DFT results

Task: estimate the r2SCAN+rVV10 result for magnesium iridium arsenide (MgIrAs) (C2/m).
Answer: formation energy -0.4 eV/atom

Task: estimate the DFT-r2SCAN result for Ac3Os (P6322).
Answer: formation energy -0.1 eV/atom

Q: What does DFT-r2SCAN give for hafnium manganese cobalt silicide (HfMn2Co4Si) (P4/mmm)?
A: The formation energy is -0.4 eV/atom.

Task: estimate the r2SCAN+rVV10 result for Be5SiAs2Se4 (P-4m2).
Answer: formation energy -0.7 eV/atom

Task: estimate the rev-vdW-DF2 result for PbCO3 (R32).
Answer: formation energy -1.4 eV/atom
Experiment gives PbCO3 (orthorhombic, Pnma) a formation enthalpy of -699.1 kJ/mol (298 K).

Task: estimate the DFT-r2SCAN result for thallium titanium sulfide (TlTiS2) (P6_3/mmc).
Answer: formation energy -1.2 eV/atom

Task: estimate the r2SCAN+rVV10 result for CaSnO2H2S2 (P-3m1).
Answer: formation energy -1.5 eV/atom

Q: What does r2SCAN+rVV10 give for Na7SBr2 (P4/mmm)?
A: The formation energy is -0.9 eV/atom.

Task: estimate the DFT-r2SCAN result for Al3Hf4SiC7 (P3m1).
Answer: formation energy -0.7 eV/atom

Q: What does DFT-r2SCAN give for NiBe4Zn intermetallic (F-43m)?
A: The formation energy is -0.2 eV/atom.

Q: What does r2SCAN+rVV10 give for MgTaRu2 intermetallic (Fm-3m)?
A: The formation energy is -0.4 eV/atom.

Task: estimate the r2SCAN+rVV10 result for ZnB4N4 (P-3m1).
Answer: formation energy -1.2 eV/atom

Task: estimate the DFT-r2SCAN result for Au3Sn intermetallic (Pm-3m).
Answer: formation energy 0.0 eV/atom

Task: estimate the DFT-r2SCAN result for platinum hafnium oxide (Pt2HfO6) (P-31m).
Answer: formation energy -1.6 eV/atom

Q: What does r2SCAN+U give for MnCu2Gd2La2O10 (P2_1/c)?
A: The formation energy is -2.8 eV/atom.

Task: estimate the DFT-r2SCAN result for MnNd2BaSeS4 (Pnma).
Answer: formation energy -2.1 eV/atom